AuY₄AsSe₂ [P2/m, No. 10], uniaxial [010] strain of -1.6% | r2SCAN | density of states within about 0.2 eV of the Fermi level: 0.518 states/eV per atom | energy relative to the unstrained cell: 1.834 meV/atom | uniaxial stress, positive in tension: -1.455 GPa
CuPt₃Au₃In₃ intermetallic [P3m1, No. 156] | r2SCAN | density of states within about 0.2 eV of the Fermi level: 0.335 states/eV per atom